First-principles data

dimerized Si(100) (2×1) with a monolayer of Cl, one on each dimer atom, surface Si atom (bonded to 4 Si, and to Ru of the adsorbate; 4.2 Å below the adsorbate-free surface's top heavy atom) beside reacted RuO4 (split into Ru (on Si) and 4 × O (on Si)), coverage 0.85 per nm²
functional: r2SCAN on r2SCAN+rVV10 geometries
remark: other products may be lower
ground-state q$_{Bader}$(Si): 0.68 e
final-state partial charge on Si from Bader analysis, including the charge of the core hole: -1.19 e

low quartz (SiO$_{2}$), complex of a missing Si atom and a Ge atom occupying a Si lattice site, charge 0, atom: Si with 4 O at 1.62 to 1.65 Å, 3.6 Å from the defect
functional: DFT (r2SCAN)
Si Bader charge q (ground state): 3.26 e
change in Si Bader charge relative to the perfect crystal: 0.00 e